Calculations on orthorhombic BaAg2SiS4 (I222, orthorhombic) with r2SCAN yield a highest linear electro-optical (Pockels) coefficient of 3.33 pm/V, a largest product of the cubed refractive index and the Pockels coefficient of 43.7 pm/V and a maximum n³r/ε with ε along the applied field of 3.86 pm/V. With r2SCAN, we obtain for tetragonal B2SeS2 (I41md, tetragonal) a highest linear electro-optical (Pockels) coefficient of 0.61 pm/V, a largest product of the cubed refractive index and the Pockels coefficient of 9.34 pm/V and a maximum n³r/ε with ε along the applied field of 1.38 pm/V. With r2SCAN, we obtain for monoclinic CdZn2S3 (Cc, monoclinic) a highest linear electro-optical (Pockels) coefficient of 2.66 pm/V, a largest product of the cubed refractive index and the Pockels coefficient of 34.2 pm/V and a maximum n³r/ε with ε along the applied field of 3.86 pm/V. With r2SCAN, we obtain for tetragonal LiHgPO4 (P-421m, tetragonal) a highest linear electro-optical (Pockels) coefficient of 2.62 pm/V, a largest product of the cubed refractive index and the Pockels coefficient of 15.2 pm/V and a maximum n³r/ε with ε along the applied field of 1.79 pm/V. Calculations on tetragonal CdBeO2 (I-42d, tetragonal) with r2SCAN yield a highest linear electro-optical (Pockels) coefficient of 2.33 pm/V, a largest product of the cubed refractive index and the Pockels coefficient of 20.4 pm/V and a maximum n³r/ε with ε along the applied field of 1.96 pm/V. Calculations on trigonal BiAlTeO6 (P312, trigonal) with r2SCAN yield a highest linear electro-optical (Pockels) coefficient of 2.48 pm/V, a largest product of the cubed refractive index and the Pockels coefficient of 22.9 pm/V and a maximum n³r/ε with ε along the applied field of 1.15 pm/V. With r2SCAN, we obtain for monoclinic Cu2ZnSiTe3S (Cm, monoclinic) a highest linear electro-optical (Pockels) coefficient of 7.03 pm/V, a largest product of the cubed refractive index and the Pockels coefficient of 230 pm/V and a maximum n³r/ε with ε along the applied field of 18.9 pm/V. Experimentally, YOF (orthorhombic) has a refractive index of 1.76 (at 589 nm). With r2SCAN, we obtain for cubic YOF (F-43m) a highest linear electro-optical (Pockels) coefficient of 7.74 pm/V, a largest product of the cubed refractive index and the Pockels coefficient of 47.1 pm/V, a maximum n³r/ε with ε along the applied field of 3.52 pm/V and an index of refraction of 1.826.